Calculated properties

an O vacancy in amorphous In-Zn oxide (In:Zn = 5:1), mean over sites, Fermi level at the conduction band minimum, against ½O2; HSE06 (remark: a learned potential made the glass; not checked against measurements; some of its traps are shallow in r2SCAN, and may ionise in a larger cell); E^f (q = 0): 3.16 eV
amorphous Al2O3 with 7.2 OH per nm², reaction [C6H6N]* + MoOF4 → F* + [C6H6N]MoOF3 at a full inhibitor layer of aniline (bound by aniline + OH* → C6H6N* + H2O; 4.5 per nm²), 1.11 nm² cell, gas at 10 Pa; transition-state theory on r²SCAN+rVV10 (remark: not checked against measurements; from a constrained structure, not a true saddle; in the adsorbed product the ligand only bridges to the surface; one patch of a glass that a learned potential made; the slab has a lower form; the top may be a constrained point on the way into the layer; with estimated vibrations); base-10 logarithm of the reverse rate coefficient in s⁻¹ at 400 °C: 4.6
m-ZrO2 (110) slab in vacuum (P21/c, 10 cation layers), unpassivated; r²SCAN+rVV10 (remark: not checked against measurements); average surface M–O_2c bond length: 1.99 Å; avg. Bader charge of surface O (CN = 2): -1.25 e; average surface M–O_3c bond length: 2.12 Å; avg. Bader charge of surface O (CN = 3): -1.32 e
the aqueous oxidation of the Si-Si bond of Si(SiH3)3-SiH3 (a cluster model of silicon) by H2O2, 3 further explicit waters, etchant at 1 mol/L, multistep oxidation; ωB97M-V/SMD//B3LYP-D4 (remark: this method missed its lab check); Gibbs free energy of association of the separated reactants into the reactant complex at 25 °C: 30.0 kJ/mol; Gibbs energy of the uncleaved intermediate referenced to infinitely separated reactants at 25 °C: 104.0 kJ/mol; TS2 free energy relative to the sum of the isolated reactants (Si-O forms as Si-Si and O-O break with H transfer, T = 25 °C): 128.5 kJ/mol; G(product complex) − G(separated reactants) at 25 °C: -438.3 kJ/mol
diamond-cubic Ge (Fd-3m), oxygen–oxygen complex (O_{i}–O_{i}), at the measured lattice, charge 0, Cs symmetry, atom: one of the defect's two O, with 2 Ge as neighbours; r²SCAN; on-site force constant along the stiffest axis (all other atoms fixed): 33.4 eV/Å²; on-site IFC (intermediate axis, other atoms fixed): 11.8 eV/Å²; on-site force constant along the softest direction (all other atoms fixed): 1.43 eV/Å²
Ta (Im-3m), free-standing 2.98 nm thick (100) film, 18-atomic-layer-thick film; RPBE on rescaled r²SCAN geometries; Fermi-level DOS per atom: 1.13 states/(eV atom)
NiAl (Pm-3m), step along [010] on the Al-ended (100) surface, unreconstructed, one layer high, from the vicinal (501) surface with terraces 14.3 Å wide, second lowest-energy edge termination in PBEsol at midway chemical potentials, whose least coordinated atom is Al with 6 neighbours, with 0.5 more Al atoms per period than the crystal and its terraces would have, mean over the Al atoms with 9 neighbours within 2.98 Å; PBEsol; outward displacement from the bulk position normal to the vicinal surface: 0.01 Å; average bond length change relative to bulk: 0.5 %
O3* → O2* + O* on Rh(111) already carrying 4.0 × 10¹⁴ Cl adatoms/cm², 1.01 nm² of surface per periodic cell; harmonic transition-state theory on optB88-vdW//rev-vdW-DF2 (remark: the same calculation in rev-vdW-DF2 missed its lab check on clean surfaces' barriers; a stray imaginary mode, so a lower structure may lie near; no saddle was found on the path); log10 of the reverse rate constant in s⁻¹ at 300 °C, per site at unit coverages: -6.3; log10 of the reactive sticking coefficient at 300 °C, neglecting site blocking by the layer: 0.0
amorphous InZnO_x (In/Zn = 1/1), O atom (of a hydroxyl; neighbours In at 2.19 Å (which has 5 O), In at 2.48 Å (6 O), In at 2.56 Å (6 O); H at 0.969 Å; 0.97 Å from the defect) at interstitial H (charge +1; as a hydroxyl; nearest metals Zn at 2.3 Å, Zn at 2.5 Å, In at 2.6 Å, Zn at 2.9 Å and In at 2.9 Å); r²SCAN (remark: not checked against measurements; a learned potential made the glass; without the cell's charged background, about 0.2 eV higher per unit of positive charge; with the core hole its sign may differ); initial-state oxygen 1s core-electron binding energy minus its mean value in the film without defects: 1.02 eV; initial-state O 1s core-level shift (CLS) from the same atom's binding energy in the pristine structure: 1.18 eV
SiCl3 adsorbed on Si-terminated NiSi2(111); rev-vdW-DF2; nearest-neighbour distance from adsorbate Si to surface Si: 2.34 Å; intramolecular Cl–Si bond length of the adsorbed species: 2.07 Å
melt-quenched amorphous InGaZnO4 (quench rate 3 K/ps), Zn atom (bonded to 4 O; 3.26 Å from the defect) at an O vacancy holding one H (charge -1; as H on metal; the missing O was bonded to 2 Ga and 1 Zn; nearest metals Ga at 1.6 Å, Zn at 1.7 Å, Ga at 2.1 Å, Ga at 3.1 Å and Zn at 3.5 Å); r²SCAN (remark: not checked against measurements; a learned potential made the glass; it may ionize in a larger cell; metals trap two of the electrons, and in HSE06 such forms are almost never as stable as charge +1; without the cell's charged background, about 0.2 eV higher per unit of positive charge; with the core hole its sign may differ); initial-state zinc 1s core-electron binding energy minus its mean value in the film without defects: 0.12 eV; initial-state Zn 1s core-level shift (CLS) from the same atom's binding energy in the pristine structure: -0.01 eV
α-quartz SiO2(0001) with 9.7 geminal silanols per nm², after adsorbing 2.8 HF per nm², 1.44 nm² cell; r²SCAN+rVV10 (remark: from a provisional projection); mean H-O ICOHP for added hydrogen bonded to 1 O: -9.23 eV; avg. H-O bond order from ICOBI, added H on 1 O: 0.77